Computed values

[r²SCAN] YSc₂Au (space group Immm, orthorhombic): imaginary dielectric function ε_2 (interband only) at 0.5 eV = 71, imaginary dielectric function ε_2 (interband only) at 0.75 eV = 47, imaginary dielectric function ε_2 (interband only) at 1 eV = 27, imaginary dielectric function ε_2 (interband only) at 1.25 eV = 21, imaginary dielectric function ε_2 (interband only) at 1.5 eV = 19, imaginary dielectric function ε_2 (interband only) at 2 eV = 15
[r²SCAN] Mg₂PdIn₈ (space group P4/mmm, tetragonal): imaginary dielectric function ε_2 (interband only) at 3 eV = 5.5, imaginary dielectric function ε_2 (interband only) at 5 eV = 2.1
[r²SCAN] Ag₅ZnAl₆ (space group Cmmm, orthorhombic): imaginary dielectric function ε_2 (interband only) at 0.5 eV = 145, imaginary dielectric function ε_2 (interband only) at 0.75 eV = 77, imaginary dielectric function ε_2 (interband only) at 1 eV = 39, imaginary dielectric function ε_2 (interband only) at 1.25 eV = 24, imaginary dielectric function ε_2 (interband only) at 1.5 eV = 17, imaginary dielectric function ε_2 (interband only) at 2 eV = 9.8
[r²SCAN] Ca₄Pt₃Ag (space group Pmm2, orthorhombic): imaginary dielectric function ε_2 (interband only) at 0.5 eV = 9.5, imaginary dielectric function ε_2 (interband only) at 0.75 eV = 7.4, imaginary dielectric function ε_2 (interband only) at 1 eV = 18, imaginary dielectric function ε_2 (interband only) at 1.25 eV = 22, imaginary dielectric function ε_2 (interband only) at 1.5 eV = 18, imaginary dielectric function ε_2 (interband only) at 2 eV = 17
[r²SCAN+rVV10] Sn4Te3S (space group R-3m): imaginary dielectric function ε_2 (interband only) at 0.5 eV = 12, imaginary dielectric function ε_2 (interband only) at 0.75 eV = 23, imaginary dielectric function ε_2 (interband only) at 1 eV = 35, imaginary dielectric function ε_2 (interband only) at 1.25 eV = 47, imaginary dielectric function ε_2 (interband only) at 1.5 eV = 61, imaginary dielectric function ε_2 (interband only) at 2 eV = 49
[r²SCAN] Y2NiRu3 (space group R-3m): imaginary dielectric function ε_2 (interband only) at 3 eV = 16, imaginary dielectric function ε_2 (interband only) at 5 eV = 8.2
[r²SCAN] SrCuGa (space group P-62m, hexagonal): imaginary dielectric function ε_2 (interband only) at 0.5 eV = 67, imaginary dielectric function ε_2 (interband only) at 0.75 eV = 42, imaginary dielectric function ε_2 (interband only) at 1 eV = 26, imaginary dielectric function ε_2 (interband only) at 1.25 eV = 24, imaginary dielectric function ε_2 (interband only) at 1.5 eV = 19, imaginary dielectric function ε_2 (interband only) at 2 eV = 16
[r²SCAN] CaCo₂RhSi₂ (space group Imma, orthorhombic): imaginary dielectric function ε_2 (interband only) at 0.5 eV = 32, imaginary dielectric function ε_2 (interband only) at 0.75 eV = 30, imaginary dielectric function ε_2 (interband only) at 1 eV = 23, imaginary dielectric function ε_2 (interband only) at 1.25 eV = 22, imaginary dielectric function ε_2 (interband only) at 1.5 eV = 20, imaginary dielectric function ε_2 (interband only) at 2 eV = 17
[r²SCAN] Fe₃Co (space group Cmmm, orthorhombic): imaginary dielectric function ε_2 (interband only) at 3 eV = 16, imaginary dielectric function ε_2 (interband only) at 5 eV = 5.7
[r²SCAN] SrYCu₁₀ (space group Pmmm, orthorhombic): imaginary dielectric function ε_2 (interband only) at 3 eV = 8.2, imaginary dielectric function ε_2 (interband only) at 5 eV = 5.8
[r²SCAN] Ti₂CuGa₃ (space group Cm, monoclinic): imaginary dielectric function ε_2 (interband only) at 0.5 eV = 51, imaginary dielectric function ε_2 (interband only) at 0.75 eV = 42, imaginary dielectric function ε_2 (interband only) at 1 eV = 34, imaginary dielectric function ε_2 (interband only) at 1.25 eV = 26, imaginary dielectric function ε_2 (interband only) at 1.5 eV = 22, imaginary dielectric function ε_2 (interband only) at 2 eV = 15
[r²SCAN] CuAl (space group Cmcm): imaginary dielectric function ε_2 (interband only) at 3 eV = 20, imaginary dielectric function ε_2 (interband only) at 5 eV = 5.8
[r²SCAN] CaCu₃P₂ (space group C2/m, monoclinic): imaginary dielectric function ε_2 (interband only) at 3 eV = 13, imaginary dielectric function ε_2 (interband only) at 5 eV = 8.0
[r²SCAN] Ti5Rh4Cu (space group P4/mmm): imaginary dielectric function ε_2 (interband only) at 3 eV = 17, imaginary dielectric function ε_2 (interband only) at 5 eV = 12
[r²SCAN] YScRuPd (space group F-43m, cubic): imaginary dielectric function ε_2 (interband only) at 3 eV = 9.4, imaginary dielectric function ε_2 (interband only) at 5 eV = 8.2
[r²SCAN] Ca₈PtSn₂ (space group C2/m, monoclinic): imaginary dielectric function ε_2 (interband only) at 0.5 eV = 30, imaginary dielectric function ε_2 (interband only) at 0.75 eV = 29, imaginary dielectric function ε_2 (interband only) at 1 eV = 25, imaginary dielectric function ε_2 (interband only) at 1.25 eV = 20, imaginary dielectric function ε_2 (interband only) at 1.5 eV = 16, imaginary dielectric function ε_2 (interband only) at 2 eV = 15